Computed values

a (101)-oriented tetragonal TiAu2 surface (I4/mmm) (6.3 Å slab) was studied in vdW-DF2, where its density of electronic states g(E) within roughly 0.2 eV on either side of the Fermi level equals 0.905 states/eV per atom, its spin polarization near the Fermi level equals 24.05 % and its maximum local spin moment equals 0.814 Bohr magnetons.
Within r2SCAN+rVV10, a (010)-oriented orthorhombic NbNiGe surface (Pnma) (3.7 Å slab) is found to have a density of electronic states g(E) within roughly 0.2 eV on either side of the Fermi level of 0.991 states/eV per atom.
Within PBEsol, a (100)-oriented tetragonal Pd2Si surface (P4/nmm) (3.7 Å slab) is found to have a density of electronic states g(E) within roughly 0.2 eV on either side of the Fermi level of 0.357 states/eV per atom.
Within HSE06, a (10-10)-oriented trigonal Mg2Ir3Sb surface (P-3m1) (7.7 Å slab) is found to have a density of electronic states g(E) within roughly 0.2 eV on either side of the Fermi level of 0.448 states/eV per atom.